DFT results

Within a collision-limit estimate on r2SCAN-D4//PBE0-D3(BJ), the gas-phase reaction [La(iPr)3]2 → 2 La(iPr)3 (remark: not checked against measurements) is found to have a log10 of an upper bound on the high-pressure rate constant in s⁻¹ at 200 °C of 4.6, a log10 of an upper bound on the high-pressure rate constant in s⁻¹ at 300 °C of 7.3 and a log10 of an upper bound on the high-pressure rate constant in s⁻¹ at 400 °C of 9.1.
the reaction CH3F* → CH3* + F* on Si-terminated hexagonal MoSi2(10-11) was studied in rev-vdW-DF2 (remark: this method missed its lab check), where its E<sub>a</sub> from the adsorbed reactant equals 0.73 eV and its TS energy vs. gas-phase reactant equals 0.49 eV.
Within r2SCAN+rVV10, a free-standing Hf<sub>0.5</sub>Zr<sub>0.5</sub>O<sub>2</sub> slab (parent phase: polar orthorhombic Pca21, orientation: (111), cation layers: 2) (P ∥ c, alt. Hf/Zr planes, F⁻ ads. on (+) face, O swapped for F on (−) face, 1 each per 45 Å²) (remark: not checked against measurements) is found to have a bulk-normalized polar displacement at the slab center (component along the bulk polarization) of 91 %, a magnitude of the in-plane relative cation–anion displacement in the middle of the slab of 0.204 Å and a surface-normal component of the polar displacement at mid-thickness (cations vs. anions, toward the positive face) of 0.169 Å.
sphalerite-type AlN with Mg and Zr occupying 16.7% and 16.7% of the cation sublattice, respectively (unstressed, disorder represented by a single Al<sub>32</sub>Mg<sub>8</sub>Zr<sub>8</sub>N<sub>48</sub> quasirandom cell) was studied in HSE06 on r2SCAN+rVV10 geometries (remark: not checked against measurements), where its total energy difference with respect to the wurtzite phase equals 67.8 meV per formula unit.
SiH4 adsorbed on bare GaN(10-10) (coverage 1.01 per nm², intact) was studied in r2SCAN+rVV10 (remark: at best metastable, as a reacted form is lower in r2SCAN+rVV10), where its shortest bond from adsorbate H to surface Ga equals 1.94 Å and its largest change in Si-H bond length on adsorption equals 0.038 Å.
Within PBEsol + Boltzmann transport with a constant relaxation time, trigonal ZrCu<sub>2</sub>P<sub>2</sub> [P-3m1] (r2SCAN-optimized geometry) (remark: the same calculation in r2SCAN missed its lab check on Hall coefficients for a constant mean free path; the mean Hall coefficient's sign depends on the scattering that is assumed) is found to have an ordinary R<sub>H</sub> at 295 K (H ∥ a, low-field limit, negative if electron-like) of -4.87 ×10⁻¹⁰ m³/C, an ordinary part of the weak-field Hall coefficient at 295 K for H//c (R<sub>H</sub> < 0 if electron-like) of 18.3 ×10⁻¹⁰ m³/C and a direction-averaged initial slope dρ_H/dB of the ordinary Hall resistivity at 295 K (negative if electron-like) of 2.85 ×10⁻¹⁰ m³/C.
Within HSE06 ΔSCF, an O atom (bonded to 1 Ga at 1.87 Å and 3 Zn at 1.94 to 2.12 Å; 2.2 Å into the amorphous InGaZn4O7 from the interface) in a stack of non-crystalline Al<sub>2</sub>O<sub>3</sub> layer over a non-crystalline InGaZn<sub>4</sub>O<sub>7</sub> underlayer (remark: atoms' shifts narrowly missed their lab check; one small model of the interface) is found to have an O 1s core-level shift with respect to the mean binding energy in the a-InGaZn<sub>4</sub>O<sub>7</sub> interior of 0.16 eV.
the gas-phase dissociation Ru(CO)3(thf)⁺ → Ru(CO)3 + THF⁺ (thf: tetrahydrofuran) was studied in ωB97M-V//ωB97X-D3(BJ) (remark: not checked against measurements), where its dissociation energy at 0 K equals 4.12 eV.
Within r2SCAN meta-GGA, an O atom (bonded to 1 In, 1 Ga and 2 Zn; 2.99 Å from the defect) at an O vacancy holding two H (charge 0; as two H on metals; the missing O was bonded to 1 Ga and 2 Zn; nearest metals Zn at 1.8 Å, Zn at 1.9 Å, Ga at 2.4 Å, Zn at 3.3 Å and Ga at 3.3 Å) in a-In–Ga–Zn–O with cation ratio In:Ga:Zn = 1:1:4 (remark: such values missed their lab check; a learned potential made the glass) is found to have a ¹⁷O QCC (C_Q) of -2.52 MHz and a quadrupolar asymmetry parameter η<sub>Q</sub> of 0.18.
An In atom (neighbours O at 2.09, 2.10, 2.10 and 2.25 Å; nearest metal Ga at 3.21 Å; 2.03 Å from the defect) with the most spin in its sphere at an O vacancy holding one H (charge 0; as H on metal; the missing O was bonded to 2 In, 1 Ga and 1 Zn; nearest metals In at 1.9 Å, In at 2.0 Å, In at 2.6 Å, In at 2.8 Å and Ga at 3.4 Å) in amorphous In-Ga-Zn oxide (In:Ga:Zn = 2:3:1) was studied in HSE06 on r2SCAN geometries (remark: a learned potential made the glass; this form is never the stable one in HSE06), where its atomic s spin population ρ<sub>s</sub> in the PAW sphere equals 0.073 electrons, its p-electron spin moment of the atom within its PAW sphere equals 0.036 electrons and its d spin density integrated over the atom's PAW sphere equals 0.014 electrons.
The band of the bend of OH bonded to two Al (the 2nd highest in wavenumber of 4 such; 2 modes per cell) at the reacting site before the step O-H* + SiMe3Cl → O-SiMe3* + HCl on hydroxylated alpha-Al<sub>2</sub>O<sub>3</sub> (0001) carrying 15.3 × 10¹⁴ bridging OH/cm² (1.4 nm² per periodic cell) was studied in HSE06-D3(BJ) (remark: such values missed their lab check in r2SCAN+rVV10), where its harmonic vibrational frequency (intensity-weighted average) equals 924 cm-1.
the aqueous cleavage of the Ge-O bond of Ge(OH)3-OSiH3 (a cluster model of SiGe's oxide) by acetic acid (plus 3 explicit H2O, etchant conc. 1 M, proceeding associatively) was studied in ωB97M-V/SMD//B3LYP-D4 (remark: this method missed its lab check), where its Gibbs free energy barrier at 25 °C (largest rise from the reactants or any preceding minimum) equals 53.2 kJ/mol, its log₁₀(k<sub>TST</sub>/s⁻¹) per bond (25 °C, [etchant] = 1 M) equals 3.5 and its log k<sub>2</sub> (Eyring, per bond, k<sub>2</sub> in M⁻¹ s⁻¹, 25 °C, infinite dilution) equals 3.5.